Simulation summary

WC predicts that Zn5CdS4Te2 (space group Cm, #8) has an electron effective mass m* of 0.12 m_e.

rVV10 predicts that I8Br3Cl (space group P1, #1) (remark: doubtful) has an electron effective mass m* of 1.18 m_e.

HSE gives InScAl2Sb4 (space group I-4, #82) an electron effective mass m* of 0.35 m_e.

SCAN+rVV10 predicts that AcHgO6I (space group P312, #149) has an electron effective mass m* of 0.42 m_e.

AM05 gives InGaAl2O6 (space group R3m, #160) an electron effective mass m* of 0.30 m_e.

r²SCAN gives Cd3Zn2Te5 (space group R3m, #160) an electron effective mass m* of 0.10 m_e.

HSE gives NaLiZrF6 (space group P312) (remark: doubtful) an electron effective mass m* of 4.73 m_e.

r²SCAN predicts that MgGa2SnN4 (space group Pmm2) has an electron effective mass m* of 0.15 m_e.

rMS-RPBEl gives AuAlSe2 (space group C2/c, #15) an electron effective mass m* of 0.29 m_e.

MVS gives Sr2Y2LiAgSe6 (space group Amm2) an electron effective mass m* of 0.59 m_e.

r²SCAN gives Sc2Ga2InN5 (space group Immm, #71) an electron effective mass m* of 0.55 m_e.

BEEF-vdW predicts that MgCu2SiSe4 (space group I-42m, #121) has an electron effective mass m* of 0.12 m_e.

GGA-PBEsol gives SrB2S4 (space group Cccm, #66) an electron effective mass m* of 0.61 m_e.

revTPSS gives Cd2BeSeTe2 (space group P3m1, #156) an electron effective mass m* of 0.11 m_e.

rVV10 gives SrPbHg2O2S2 (space group P3m1, #156) an electron effective mass m* of 0.26 m_e.

SCAN+rVV10 predicts that SrMgCdH6 (space group P312, #149) has an electron effective mass m* of 0.47 m_e.

mTASK predicts that Mg2CdHg4S7 (space group R3m, #160) has an electron effective mass m* of 0.17 m_e.

GGA-PBEsol gives HgSbO2I (space group P21/m, #11) an electron effective mass m* of 1.18 m_e.

GGA-PBEsol predicts that BaCd2Pb3S6 (space group C2/m) has an electron effective mass m* of 0.23 m_e.

PBEsol+SOC gives AlFeB2O6 (space group R-3) (remark: not the ground state; doubtful) an electron effective mass m* of 6.61 m_e.

HSE06+D3(BJ) gives ZrOHI (space group R-3m) an electron effective mass m* of 1.03 m_e.

HISS gives Mg2HgZn5S8 (space group P3m1) an electron effective mass m* of 0.28 m_e.

DFT-LDA gives Ga3ScO6 (space group R-3, #148) an electron effective mass m* of 0.29 m_e.

r²SCAN predicts that SrLa2SnO6 (space group R3, #146) has an electron effective mass m* of 0.56 m_e.

r²SCAN gives Ag4S3O3 (space group P1, #1) (remark: doubtful: the gap is so narrow that the bands may be inverted) an electron effective mass m* of 1.21 m_e.

HISS predicts that LiZn2GaSe4 (space group I-42m) has an electron effective mass m* of 0.18 m_e.

WC gives Li2Ba2ZrS5 (space group C2/m, #12) an electron effective mass m* of 0.48 m_e.

r²SCAN predicts that KYSSe (space group R3m, #160) has an electron effective mass m* of 0.56 m_e.

r²SCAN predicts that Ba2Y2O5 (space group C2/m) has an electron effective mass m* of 0.71 m_e.

AM05 predicts that strontium oxyorthosilicate (Sr3SiO5) (space group P-43m, #215) has an electron effective mass m* of 0.43 m_e.

r²SCAN predicts that K4CdBi2 (space group R-3m, #166) has an electron effective mass m* of 0.20 m_e.

r²SCAN+D4 predicts that SrAcAlO4 (space group I4mm) has an electron effective mass m* of 0.54 m_e.